Computed values

a-InGaZnO$_{4}$, O atom (bonded to 2 In, 1 Ga and 1 Zn; 3.77 Å from the defect) at an O vacancy holding one H (charge +1; as H on metal; the missing O was bonded to 1 In, 1 Ga and 1 Zn; nearest metals In at 1.9 Å, Ga at 2.3 Å, Zn at 2.4 Å, In at 2.8 Å and In at 3.4 Å) by r²SCAN (remark: not checked against measurements; a learned potential made the glass; without the cell's charged background, about 0.2 eV higher per unit of positive charge; with the core hole its sign may differ) -> initial-state O 1s core-level binding energy shift relative to the O average in the defect-free film 0.57 eV, ΔE$_{B}$(O 1s, initial state) with respect to the same site in the defect-free cell 0.09 eV
cubic Au (gold) (space group Fm$\bar{3}$m), substitutional Zn (Zn$_\text{Au}$) by RPBE + defect scattering theory (remark: spin-orbit coupling would change it) -> specific residual resistivity (dilute limit) 0.706 μΩ cm per at.%